Crystal	Symmetry	System	Functional	Result
Eu2AuAsP	Cmc21	-	PBE+U	magnetization M 2.77 μB per atom
K₂As₂SnS₆	P3̄, No. 147	-	rev-vdW-DF2	E_form -0.72 eV/atom
HfSnO₄	P4̄m2, No. 115	-	DFT (PBEsol)	E_form -2.64 eV/atom
Mn₆Co₁₆Ge₇	Fm3̄m, No. 225	-	DFT (PBE)	largest local spin magnetic moment μ_spin 3.590 Bohr magnetons
FeSe	Cmme, No. 67	-	HSE03	magnetization M 0.00 μB per atom
In₂Al₂S₅O	C2, No. 5	ε = +2% along [100], all other strain components zero	DFT (PBE)	hole conductivity effective mass (directional harmonic mean) 0.438 m0
TaZrS4	P-6m2	-	DFT-LDA	E_form -1.44 eV/atom
Ta4AlTe4Se4	F-43m	-	MACE-MPA-0 (machine-learned potential)	cell volume per atom 25.8 A^3/atom